## tellurite (tellurium dioxide), carriers: electrons
HSE results
minimum direct CB1–CB2 splitting near the CBM (HSE06, up to 5 eV): 0.48 eV